r²SCAN gives a Ga-for-Si substitution (GaSi) (next to 6 Ca and 3 Sr) in SrCaSi (space group P31m) (1 in every 9 substituted) (remark: doubtful: the moment doesn't fit the electron count, so bands are partly filled on this k-mesh) a theoretical occupied-unoccupied gap of 0.000 eV.
r²SCAN gives the neutral Cs self-interstitial (Cs$_{i}$) in Cs$_{3}$CdCl$_{5}$ (space group I4/mcm) (simulation box of 36 atoms) a total spin magnetic moment of the cell of 1 μ_B and a largest local spin magnetic moment μ$_{spin}$ of 0.291 μ_B.